DFT results

Task: estimate the HSE06 on r2SCAN geometries result for an O atom (bonded to 2 In and 1 Zn; 2.83 Å from the defect) at interstitial H (charge +1; as a hydroxyl; nearest metals In at 2.5 Å, Ga at 2.6 Å, Zn at 2.6 Å, In at 2.6 Å and In at 2.7 Å) in In-Ga-Zn oxide (amorphous, 3:1:1 metal atomic ratio) (remark: such values missed their lab check; a learned potential made the glass).
Answer: ¹⁷O quadrupolar coupling constant C_Q 4.58 MHz

Task: estimate the r2SCAN with semicore states result for an O atom (bonded to 2 In and 1 Ga at 1.84 to 2.29 Å) in amorphous In-Ga mixed oxide with a molar In-to-Ga ratio of 1:2 (melt-quench model no. 8, without defects) (remark: such values missed their lab check; a learned potential made the glass).
Answer: ¹⁷O quadrupolar coupling constant C_Q 5.38 MHz